At the PBEsol + Boltzmann transport level, Ru2Al3(110) surface (Os2Al3 prototype) with one hydrogen adatom per simulation cell (155 Å² surface supercell) (remark: the same calculation in r2SCAN missed its lab check on pure metals) shows a diffuse scattering fraction 1 - p (0 for specular scattering) of 0.531, a dρ/d(1/t) per surface in the thick-film limit, averaged over transport directions of 26.29 μΩ cm nm, a surface-scattering contribution to the resistivity–thickness product per surface, thick-film limit, current along [1-10] of 20.10 μΩ cm nm, a surface-scattering contribution to the resistivity–thickness product per surface, thick-film limit, current along [001] of 32.51 μΩ cm nm, a per-defect diffuse scattering cross section of 21.5 Å² and a ρt (defective) − ρt (clean), scaled to an areal defect density of 1 nm⁻² of 10.66 μΩ cm nm. According to HSE, N on O's site in monoclinic ZrO2 in P21/c (in its lowest form at each charge) (remark: the supercell may bias an open shell's anisotropy; not checked against measurements) has a lowest eigenvalue of the elastic dipole tensor in charge state +2, with the Fermi level at the VBM (positive for lattice expansion) of 0.8 eV, an intermediate principal value of the elastic dipole tensor (positive = expansive) for charge state +2, Fermi level at the VBM of 4.4 eV and a highest elastic dipole principal value for the defect with charge +2, Fermi level at the top of the valence band (expansion positive) of 10.1 eV.